Calculated properties

At the r2SCAN+rVV10 level, Cu_3 cluster on the clean TiN(100) surface (prior to any reaction with the substrate) (remark: this method missed its lab check) shows an energy of the heaped or upright form less the flat-lying form of 0.15 eV.
According to r2SCAN+rVV10, a 5-atom Ti cluster on α-cristobalite SiO2(101) with 4.9 F per nm² (unreacted with the surface) (remark: this method missed its lab check; rests on an intact structure that is metastable against reacting with the surface; its magnetic state differs between methods; the flat form isn't level) has an energy of the heaped or upright form less the flat-lying form of -1.53 eV.
According to DFT-PBEsol, adsorbed Ta cluster of size n = 5 on an isolated MoS2 monolayer with a 1/16 fraction of S vacancies in its top S plane (prior to any reaction with the substrate) (remark: the same calculation in r2SCAN+rVV10 missed its lab check; rests on an intact structure that is metastable against reacting with the surface; the flat form isn't level) has an energy of the heaped or upright form less the flat-lying form of -0.63 eV.
At the RPBE level, Rh_4 adsorbed on the (2×2) O(hcp)/Ru(0001) surface at 0.25 ML O coverage (prior to any reaction with the substrate) (remark: the same calculation in r2SCAN+rVV10 missed its lab check; a larger cell may hold a lower, longer shape; rests on an intact structure that is metastable against reacting with the surface) shows an energy of the heaped or upright form less the flat-lying form of 0.46 eV.
At the DFT-PBEsol level, a 3-atom Ti cluster on bare Si(100), with buckled dimers (p(2×2)) (unreacted with the surface) (remark: the same calculation in r2SCAN+rVV10 missed its lab check; may include a change of the surface itself; an atom lies within the surface; rests on an intact structure that is metastable against reacting with the surface; the flat form isn't level) shows an energy of the heaped or upright form less the flat-lying form of 1.56 eV.
At the r2SCAN+rVV10 level, magnesium cluster (n = 5) on a bare alpha-phase Al2O3(0001) substrate (prior to any reaction with the substrate) (remark: this method missed its lab check) shows an energy of the heaped or upright form less the flat-lying form of 0.44 eV.
According to DFT-PBEsol, a 2-atom silver cluster adsorbed on θ-TaN(0001) whose next N sites are all filled by NH (prior to any reaction with the substrate) (remark: the same calculation in r2SCAN+rVV10 missed its lab check; an idealized termination) has an energy of the heaped or upright form less the flat-lying form of -0.30 eV.
According to RPBE, a 4-atom In cluster on Cu(100) (unreacted with the surface) (remark: the same calculation in r2SCAN+rVV10 missed its lab check) has an energy of the heaped or upright form less the flat-lying form of 0.53 eV.